DFT results

Formula & System & Method & Remark & Result \\
\hline
the aqueous cleavage of the Si-Si bond of Si(SiH3)(OH)2-SiH3 (a cluster model of silicon) by F⁻ & no further explicit waters, etchant at 1 mol/L, associative path & r2SCAN-D4/SMD//B3LYP-D4 & this method missed its lab check; the change with temperature is unreliable; with so few waters the barrier may be far off & log10 of the Eyring rate per bond in s⁻¹ (80 °C, 1 mol/L of etchant) 9.5 \\
one N atom replacing one O atom in amorphous Ga-Zn oxide (Ga:Zn atomic ratio 2:1) & 0 charge state, N coordinated by two Ga (1.89, 1.90 Å) and one Zn (1.98 Å) & r2SCAN meta-GGA & a learned potential made the glass & Bader charge of that N -1.17 e \\
bilayer of a-Al$_2$O$_3$ on top of a-SiO$_2$ & O atom (bonded to 3 Al at 1.78 to 1.92 Å; 2.7 Å from the defect's centre; 0.5 Å into the amorphous Al2O3 from the interface) at interstitial O (charge -2; 0.4 Å into the amorphous SiO2 from the interface) in a stack & PBEsol ΔSCF on HSE06 geometries & atoms' shifts narrowly missed their lab check; one small model of the interface; includes a wider rearrangement of the stack; atoms move off their sites; a lower structure may be missing & core-level O 1s binding-energy shift (relative to the mean line inside the amorphous Al2O3 without the defect) -2.08 eV; initial-state part of the O 1s shift (relative to the mean line inside the amorphous Al2O3 without the defect) -2.06 eV; final-state (screening) part of the O 1s shift (relative to the mean line inside the amorphous Al2O3 without the defect) -0.02 eV \\
amorphous In-Ga-Zn-O (In:Ga:Zn = 1:4:1) & O atom (neighbours Ga at 1.96 Å (which has 4 O), Ga at 1.96 Å (4 O), In at 2.19 Å (5 O), Zn at 2.21 Å (5 O); 3.25 Å from the defect) at interstitial H (charge -1; as H on metal; nearest metals In at 1.8 Å, In at 3.0 Å, Ga at 3.1 Å, Ga at 3.2 Å and Ga at 3.2 Å) & r2SCAN meta-GGA & not checked against measurements; a learned potential made the glass; usually not the lowest form at this charge; includes a lasting rearrangement of the glass; without the cell's charged background, about 0.2 eV higher per unit of positive charge; with the core hole its sign may differ & initial-state O 1s binding-energy shift (relative to its element's mean in the defect-free film) 0.45 eV; initial-state O 1s binding-energy shift (relative to the same atom without the defect) 0.74 eV \\